DFT results

Q: What does rev-vdW-DF2 give for the band of the umbrella of SiH3 bonded to O (mixed with the Si-O stretch of O bonded to Hf and Si; one mode per cell) at the reacting site after the step Hf-O-H* + SiH3(NiPr2) → Hf-O-SiH3* + HNiPr2 (earlier: HfCl4 binds at O-H and loses Cl as HCl, then H2O replaces the grafted group's Cl with OH, releasing HCl (three times)) on hydroxylated α-cristobalite SiO2(101) (single silanols, 4.9 OH/nm²) (supercell cross-section 1.6 nm²) (remark: not checked against measurements; the product may have lower forms)?
A: The infrared intensity (per cell, field normal to the surface) is 550 km/mol.